Calculated properties

PBEsol ΔSCF on r2SCAN+rVV10 geometries predicts that a surface Mo atom (bonded to O and 10 Mo, and to O of the adsorbate; 1.2 Å below the adsorbate-free surface's top heavy atom; one of 2 alike) beside reacted MeSO3H (split into CH3O3S (on Mo) and H (on O)) on Mo(110) surface with a 1/2 ML (2×1) oxygen overlayer in threefold sites (adsorption density 0.89 nm⁻²) (remark: its lab check passed, but had no case like this; other products may be lower) has a Mo 3d5/2 core-level binding energy relative to EF (calibrated against one experimental peak) of 228.03 eV and a Mo 3d5/2 relative binding energy (substrate line set to zero) of 0.13 eV.